DFT results

[rVV10] Sr4IrRuO8 (Cmmm, No. 65): N(E) within ~0.4 eV of E_F = 0.353 states/eV per atom, spin polarization near the Fermi level = -12.39 %, largest atomic spin magnetic moment = 1.352 Bohr magnetons
[PBEsol] Ni4In2Sn5Bi (P-42m, No. 111): V/N = 20.1 Å³ per atom
[r²SCAN] Ni2SnSb, thin film exposing the (010) face, ca. 10 Å thick, in the ordered crystal's own setting, outermost Sn sites occupied by In: electron work function = 4.32 eV
[PBEsol+DMFT] Fe3IrSi4 (R3, No. 146), Ge(Si) defect (next to 6 Fe, 1 Ir and 6 Si), 1 out of 16: largest paramagnetic-state d-shell local moment at long times = 0.568 Bohr magnetons, largest equal-time local magnetic moment of any d shell = 1.700 Bohr magnetons